## CdI2-type zirconium ditelluride
DFT-PBEsol results
e-ph-limited resistivity at 300 K, minimised over current direction: 43.51 μΩ·cm
resistivity anisotropy ρ_max/ρ_min: 1.85
Ziman resistivity ρe-ph at T = 77 K: 9.56 μΩ·cm
phonon-limited TCR at 300 K: 0.350 % per K
τ_Drude(300 K): 9.4 fs
unscreened plasma energy ħω_p calculated with the PBEsol functional: 3.19 eV